When an O atom (bonded to 3 In and 1 Zn; 2.96 Å from the defect) at an O vacancy holding one H (charge -1; as H on metal; the missing O was bonded to 2 In and 2 Zn; nearest metals Zn at 1.5 Å, In at 1.7 Å, Zn at 2.1 Å, In at 2.5 Å and In at 3.5 Å) in amorphous indium gallium zinc oxide with an atomic ratio of In:Ga:Zn = 2:1:3 is calculated with DFT (r2SCAN) (remark: such values missed their lab check; a learned potential made the glass; it may ionize in a larger cell; metals trap two of the electrons, and in HSE06 such forms are almost never as stable as charge +1), the quadrupole coupling C_Q of ¹⁷O is 2.81 MHz and the field-gradient asymmetry η is 0.89.
When the recoil ejection of O from the surface of initially bare TiN(100), then modified (added O: 11.2 per nm²) (kick along the outward normal to the O atom, which has 2 O-Ti bonds to the surface and is outermost, 0.71 nm² cell at 0 K, one trajectory after a recoil of 10.04 eV) is calculated with r2SCAN molecular dynamics, the greatest force pulling the O back is 5.74 eV/Å, the rise of the O at the greatest force is 0.89 Å, the angle of its flight from the normal (as the O comes clear) is 34 degrees, the kinetic energy of its lateral motion (as the O comes clear) is 0.28 eV, the kinetic energy of the slab (as the O comes clear) is 0.68 eV and the largest displacement in the slab (as the O comes clear) is 0.32 Å.
We ran rev-vdW-DF2 on the band of the O-H stretch of OH bonded to B (one mode per cell) at the reacting site before the step B-O-H* + HfCl4 → B-O-HfCl3* + HCl (earlier: BCl3 binds at O-H and loses Cl as HCl, then H2O replaces the grafted group's Cl with OH, releasing HCl (twice)) on low-cristobalite SiO₂(101) (single-silanol coverage: 4.9 nm⁻²) (lateral cell size 1.6 nm²) (remark: such values missed their lab check in r2SCAN+rVV10) and found that its harmonic wavenumber is 3684 cm-1.
We ran r2SCAN on r2SCAN+rVV10 geometries on a C atom (bonded to O, and to O and Hf of the surface) of intact adsorbed CO on pristine (001) facet of m-HfO₂ (adsorption density 0.95 nm⁻²) (remark: the surface is metastable, as it has a lower form; a bond of the surface opens; less sure, as electrons probably drifted into a level that the hole pulls down) and found that its Bader charge of C (with the core hole, counting its charge) is 0.49 e and its adsorbate's gain of Bader electrons with the core hole (which overstates the charge transfer) is 1.04.